DFT results

HfMoN2 (space group P4/mmm) (on the lattice of TiMoN2) was studied in MGGAC, where its density of electronic states g(E) within roughly 0.2 eV on either side of the Fermi level equals 0.523 states/eV per atom and its ⟨v_F⟩ equals 5.506 10⁵ m/s.
Within GGA-PBEsol, Heusler GaRu2Ti (space group Fm-3m, #225) is found to have a density of electronic states g(E) within roughly 0.2 eV on either side of the Fermi level of 0.875 states/eV per atom, a ⟨v_F⟩ of 3.369 10⁵ m/s, a G_H of 98.06 GPa, an E_VRH of 258.4 GPa, a stiffness matrix element C11 of 341.6 GPa and a stiffness matrix element C12 of 182.7 GPa.